{"compound": "OH-terminated α-cristobalite SiO2(101) bearing 4.9 single Si–OH groups per square nanometer", "system": "C atom (in C9H17N2O3Ti; bonded to H, O and 2 C; one of 2 alike) of the adsorbed product of the step O-Ti(C5H5)(NMe2)2* + O3 → O-Ti(NMe2)2(C5H5O3)* (earlier: TiCp(NMe2)3 binds at O-H and loses NMe2 as HNMe2), coverage 0.61 per nm²", "method": "r2SCAN ΔSCF on r2SCAN+rVV10 geometries", "remark": "its lab check passed, but had no case like this; the product may have lower forms", "E_B(C 1s) (adsorbate-free surface E_vac = 0, calibrated to one experimental line) [eV]": 291.96}
{"compound": "Cr at the Ru(0001)/β-Si3N4(0001) coincidence interface", "system": "one solute atom per 1.58 nm², matched at 25:3 surface cells, rotated by 30°, Si3N4 strained by 2.6% and 2.6%", "method": "DFT (PBEsol)", "remark": "the same calculation in r2SCAN missed its lab check; an idealized interface, with no sites tried inside the Si3N4; the fracture surfaces are metastable; includes a transfer of charge that parted faces wouldn't have", "ΔW_sep per solute atom (Rice-Wang), solute on the Si3N4 fracture surface, negative for embrittlement [eV]": 0.72}
{"compound": "diamond cubic Si", "space_group": "Fd-3m, no. 227", "system": "(Au_Si–S_Si) defect complex, charge 0, spin 1/2, about Cs symmetry, nucleus: Si with 4 Si at 2.32 to 2.36 Å, 3.83 Å from the atom with the most spin, mean of 2 alike", "method": "PBEsol on HSE06 geometries", "Voronoi atomic spin population ρ [electrons]": 0.018}
{"compound": "single W-for-Ti substitution 1.0 Å deep in the Si-terminated C49-TiSi2(021) slab", "system": "axes a < c < b", "method": "rev-vdW-DF2", "remark": "this method missed its lab check on pure metals; the real surface would probably be partly covered by its own adatoms", "E_sub (W replacing Ti, solid W and Ti as references) [eV]": 1.18, "seg. energy (ref. like site at depth 4.5 Å, negative favors this site) [eV]": -0.37}
{"compound": "free-standing (011)-oriented film of polar orthorhombic HfO2 (Pmn21, 5 cation layers thick)", "system": "indexed on a 3.4 × 5.1 × 3.8 Å cell, with 1 HF taken up on each face per 43 Å² cell, faces named by its polarization as cut", "method": "r2SCAN+rVV10", "remark": "not checked against measurements; the film left that phase as it relaxed, and what it became depends on the search", "surface excess stress per side of the slab, parallel to the 6.81 Å cell axis (negative if compressive) [N/m]": 4.35, "excess stress per surface transverse to the 6.81 Å cell edge (positive values tensile) [N/m]": -1.72, "absolute in-plane excess shear stress per surface parallel to the 6.81 Å cell edge [N/m]": 1.77}
{"compound": "P42/nmc-phase Hf0.5Zr0.5O2 with 1.56% O-site vacancies left uncompensated", "system": "clamped to the polar phase's (001) plane at 0% biaxial strain, in its own lowest orientation, one quasi-random Hf16Zr16O63 cell", "method": "r2SCAN+rVV10", "remark": "this method missed its lab check", "total energy relative to the ferroelectric orthorhombic (Pca2_1) film [meV per formula unit]": 56.6}
{"compound": "amorphous In-Zn oxide (In:Zn = 1:1)", "system": "Zn atom (bonded to 4 O at 1.96 to 2.00 Å) (the higher in coupling of 2 such), defect-free, quenched sample 6", "method": "r2SCAN with semicore states", "remark": "such values missed their lab check; a learned potential made the glass", "C_Q(⁶⁷Zn) [MHz]": 21.9}
{"compound": "ZrO2(001) (monoclinic, clean surface)", "system": "ordered monolayer of the amine C10H6F17N (R-NH2 → RNH2*, R = 1H,1H,2H,2H-perfluorodecyl), 3.73 molecules per nm², 1 per cell", "method": "rev-vdW-DF2", "remark": "this kind of calculation missed its lab check", "height of the monolayer's topmost atom above that of the uncoated surface, excluding hydrogen atoms [Å]": 14.3}
{"compound": "rs-CaO (16-f.u. supercell, 2 Ca replaced with Ba)", "system": "one quasi-random cell, stress-free, space group Fmmm, pseudocubic axes a ≤ b ≤ c, single domain at 0 K and fixed strain", "method": "r2SCAN+rVV10 with PBEsol's Born charges and ε∞", "remark": "this method missed its lab check", "mean zero-frequency dielectric permittivity ε(0)": 21.4, "static dielectric constant ε_0 in the a direction": 20.5, "zero-frequency dielectric constant for E ∥ b": 20.5, "ε_c(0)": 23.0}
{"compound": "a Ga vacancy near the interface of Al2O3 on GaN(0001)", "system": "3.4 Å into the GaN from interface 1, the Ga face, (0001), of GaN against Al2O3", "method": "TASK", "remark": "one site in one model; a metastable level in HSE06; the same calculation in HSE06 missed its lab check", "defect transition level (0/-1) above E_V of GaN [eV]": 1.00, "defect transition level (-1/-2) above E_V of GaN [eV]": 1.31, "defect transition level (-2/-3) above E_V of GaN [eV]": 1.14}
{"compound": "interstitial H near the interface of pseudomorphic Ge on Si(001)", "system": "7.3 Å into the Ge from interface 1, bonded to 2 Ge at charge +1, bonded to 1 Ge at charge -1, Fermi level at the VBM of Ge, against H2 molecules", "method": "HSE06 hybrid DFT", "remark": "one site in one model; a charge may be bound only by the small cell; not checked against measurements", "defect formation energy in charge state 0 [eV]": 2.04}
{"compound": "In2O3 in the amorphous state", "system": "In atom (bonded to 5 O at 2.07 to 2.24 Å), defect-free, quenched sample 7", "method": "r2SCAN with semicore states", "remark": "such values missed their lab check, which had only other elements; a learned potential made the glass", "QCC C_Q for In-115 [MHz]": 217}
{"compound": "cubic CoSi2", "space_group": "Fm-3m, no. 225", "system": "decohesion at a (111) layer of iridium atoms substituting for cobalt, fluorite-type structure, 2.05 Ir per nm² or 1 per 4 primitive cells of the plane, neutral cell, cut between atomic planes 1.53 Å apart, with Si outermost on both sides", "method": "r2SCAN meta-GGA", "traction at a rigid opening displacement of 0.25 Å [GPa]": 26.4, "traction at a rigid opening displacement of 0.41 Å [GPa]": 29.3, "traction at a rigid opening displacement of 0.45 Å [GPa]": 29.2, "traction at a rigid opening displacement of 0.65 Å [GPa]": 26.5, "traction at a rigid opening displacement of 0.9 Å [GPa]": 20.7, "traction at a rigid opening displacement of 1.4 Å [GPa]": 8.45}
{"compound": "lone iron adatom on Fe(110)", "method": "r2SCAN+rVV10", "remark": "this method missed its lab check on metal adatoms", "energy change on adsorbing an isolated atom on the surface (negative if bound) [eV]": -4.289}
{"compound": "tetragonal SrTiO3", "space_group": "I4/mcm", "system": "Au on Ti's site, net spin 0 μB at charge +1 and 1 μB at charge 0", "method": "DD-r2SCAN", "remark": "one charge is never the lowest (negative U); the carrier changes its orbital on the way; depends on the cell's size; may include a distortion of the host itself; such barriers missed their lab check, and real ones can be far lower", "nonradiative electron capture barrier in the Marcus approximation, charge state +1 before capture [eV]": 0.01, "classical barrier to hole trapping by the defect in charge state 0, from configuration-coordinate curves [eV]": 0.14, "Marcus hole-capture barrier, q = 0 [eV]": 0.10}
{"compound": "hydroxylated h-La2O3(0001) with 10.0 OH nm⁻²", "system": "surface O atom (bonded to 2 H and 2 La; donating 2 H bonds to O; 0.3 Å above the adsorbate-free surface's top heavy atom) beside reacted HCl (split into Cl (on La) and H (on O)), coverage 0.83 per nm²", "method": "PBEsol ΔSCF on r2SCAN+rVV10 geometries", "remark": "its lab check passed, but had no case like this; one of several forms of this termination; the surface is metastable, as it has a lower form; other products may be lower; a little less sure, as it converged slowly", "E_B(O 1s) (adsorbate-free surface E_vac = 0, calibrated to one experimental line) [eV]": 536.06}
{"compound": "amorphous InGaZnO4 (cooled at 3 K/ps)", "system": "O atom (bonded to 2 In, 1 Ga and 1 Zn; 3.24 Å from the defect) at an O vacancy (charge 0; the missing O was bonded to 1 In, 1 Ga and 1 Zn; nearest metals Zn at 1.5 Å, In at 1.6 Å, Ga at 2.6 Å, Ga at 3.3 Å and In at 3.7 Å)", "method": "r2SCAN meta-GGA", "remark": "not checked against measurements; a learned potential made the glass; with the core hole its sign may differ", "initial-state O 1s core-level shift (CLS) from the mean O binding energy in the defect-free film [eV]": 0.07, "O 1s binding energy shift without final-state effects, relative to the same atom in the absence of the defect [eV]": -0.08}
{"compound": "diamond-cubic Ge", "system": "I_Ge, charge +1, no free-carrier scattering, 1e20 defects/cm³", "method": "HSE06 (partly with r2SCAN force constants) + T-matrix and Boltzmann transport", "remark": "the same calculation in r2SCAN missed its lab check on dopants that give free carriers; rough, as its electronic state depends on the k-points; the force constants are rough", "κ_L (300 K, defect mass perturbation only) [W/m·K]": 56.3, "κ_L (300 K, defect IFC perturbation only) [W/m·K]": 30.4}
{"compound": "rutile GeO2", "space_group": "P42/mnm", "system": "Co on Ge's site, net spin 2 μB at charge -1 and 3 μB at charge -2, in a metastable form at charge -1", "method": "r2SCAN meta-GGA", "remark": "a lower electronic state was found; such values missed their lab check", "ΔE_rel at q = -1, initial geometry q = -2 [eV]": 0.93, "Huang–Rhys factor S for relaxation in charge state -1 from the geometry of charge state -2": 13, "1D effective phonon energy ħΩ, charge -1, -1/-2 CCD [meV]": 65, "ΔE_rel at q = -2, initial geometry q = -1 [eV]": 0.98, "Huang–Rhys factor S for relaxation in charge state -2 from the geometry of charge state -1": 14, "1D effective phonon energy ħΩ, charge -2, -1/-2 CCD [meV]": 64}
{"compound": "4H-SiC", "space_group": "P6_3mc, no. 186", "system": "chlorine at the carbon position adjacent to vanadium at the silicon position, 4H polytype, charge +1, spin 3/2, on the quasi-cubic site of C and the quasi-cubic site of Si, about Cs symmetry, nucleus: Si with 4 C at 1.85 to 1.93 Å, 2.7 Å from the atom with the most spin, mean of 2 alike", "method": "HSE06 hybrid DFT", "Voronoi atomic spin population ρ [electrons]": 0.017, "s contribution to the site's PAW-sphere spin magnetisation [electrons]": 0.004, "integrated p spin density inside the atomic PAW sphere [electrons]": 0.001, "N_d↑ − N_d↓ in the atom's PAW sphere [electrons]": 0.006}
{"compound": "the reaction MoO2* → MoO* + O* on Si-terminated Mo3Si(110) precovered with 14.8 Si per nm²", "system": "1.35 nm² cell", "method": "RPBE//rev-vdW-DF2", "remark": "this method puts whole depositions too far uphill; the surface itself rearranges; a ligand has nearly left the adsorbed molecule; an adsorbed state may be short-lived; the layer has a lower arrangement that the search missed", "reaction energy relative to isolated adsorbed species, without coadsorbate interactions [eV]": -1.09}
{"compound": "fifth transition state in the aqueous cleavage of the Si-O bond of SiF3-OSiH3 (a cluster model of SiO2) by H3PO4", "system": "4 further explicit waters, etchant at 1 mol/L, associative path; at this point: Si-O breaks", "method": "ωB97M-V/SMD//B3LYP-D4", "Wiberg bond order between the central Si and the leaving O": 0.22, "IAO net charge q(Si) of the central atom [e]": 1.96, "IAO atomic charge on the departing O atom [e]": -0.83}
{"compound": "aqueous-phase Si–Cl cleavage through HF attack on a Si(SiH3)3–Cl cluster representing silicon after halogen etching", "system": "3 further explicit waters, etchant at 1 mol/L, associative path", "method": "ωB97M-V/C-PCM//B3LYP-D4", "remark": "this method missed its lab check; a lower path may exist", "ΔG‡(25 °C, largest rise from reactants or any earlier minimum) [kJ mol⁻¹]": 34.2, "log10 of the per-bond transition state theory rate in s⁻¹ at 25 °C in 1 M etchant": 6.8}
{"compound": "reaction TaCp(CO)2* → TaCp(CO)* + CO* on N-terminated ε-TaN(10-11)", "method": "harmonic transition-state theory on rev-vdW-DF2", "remark": "this method missed its lab check on barriers; a pose with a barely broken bond is lower", "log10 of the forward rate coefficient in s⁻¹ at 200 °C": 12.3, "log10 of the forward rate coefficient in s⁻¹ at 300 °C": 12.4, "log10 of the forward rate coefficient in s⁻¹ at 400 °C": 12.4}